First-principles data

## 2H-AlP, (0001) in-plane biaxial strain of -0.8%
PET-OMat-S (machine-learned potential) results
E$_{strain}$: 1.630 meV/atom
half-trace of the in-plane stress tensor (compression negative): -1.574 GPa

## NbGaF$_{6}$ (space group P312), (0001) in-plane biaxial strain of +0.8%
DFT-r2SCAN results
remark: doubtful: it relaxed to a cell whose proportions differ from the given one's by over 8%
E$_{strain}$: 0.058 meV/atom
half-trace of the in-plane stress tensor (compression negative): 0.064 GPa

## Cd$_{2}$SnGeP$_{4}$ (space group I$\bar{4}$), (100) in-plane biaxial strain of +3.6%
DFT-r2SCAN results
E$_{strain}$: 17.52 meV/atom
half-trace of the in-plane stress tensor (compression negative): 3.139 GPa

## 1T-SnSe2 (space group P-3m1), +1.5% uniaxial strain along [1-100]
rVV10 results
E$_{strain}$: 1.401 meV/atom
uniaxial stress (tension positive): 1.100 GPa

## MgZn$_{5}$S$_{2}$Se$_{4}$ (space group Cm), uniaxial strain ∥ [001]: -1.5%, transverse dimensions constant
MACE-MPA-0 (machine-learned potential) results
E$_{strain}$: 1.807 meV/atom
uniaxial stress (tension positive): -1.692 GPa

## AgCuMgSnTe4 (space group I-4), -1% uniaxial strain along [001]
MACE-MPA-0 (machine-learned potential) results
E$_{strain}$: 0.220 meV/atom
uniaxial stress (tension positive): -0.210 GPa

## MgB$_{2}$GeO$_{6}$ (space group R$\bar{3}$), under biaxial strain of +4.5% in the (11$\bar{2}$0) plane, other dimensions fixed
DFT-r2SCAN results
E$_{strain}$: 37.74 meV/atom
half-trace of the in-plane stress tensor (compression negative): 13.68 GPa

## VCoGe (space group P63/mmc), -0.8% biaxial strain in the (0001) plane
PET-OMAD-S (machine-learned potential) results
E$_{strain}$: 2.177 meV/atom
half-trace of the in-plane stress tensor (compression negative): -3.538 GPa

## 1T-HfSe$_{2}$, +1.6% uniaxial deformation along [1$\bar{1}$00]
rVV10 results
E$_{strain}$: 2.111 meV/atom
uniaxial stress (tension positive): 1.636 GPa

## Al$_{3}$PSb$_{2}$ (space group I$\bar{4}$m2), (001) in-plane biaxial strain of -4.5%
DFT-PBEsol results
E$_{strain}$: 33.69 meV/atom
half-trace of the in-plane stress tensor (compression negative): -4.859 GPa

## NbIrCo$_{2}$ (space group P4/mmm), (110) in-plane biaxial strain of +0.8%
PET-OMat-S (machine-learned potential) results
E$_{strain}$: 2.582 meV/atom
half-trace of the in-plane stress tensor (compression negative): 3.890 GPa

## LiBeAs (space group P4/nmm), +1.5% biaxial strain in the (100) plane
DFT-PBEsol results
E$_{strain}$: 2.697 meV/atom
half-trace of the in-plane stress tensor (compression negative): 2.070 GPa